Simulation summary

At the r2SCAN, harmonic level, LiCa2Pd2 in Immm (element: Li) shows a root-mean-square displacement of Li along one axis at 298 K by r2SCAN of 0.133 Å.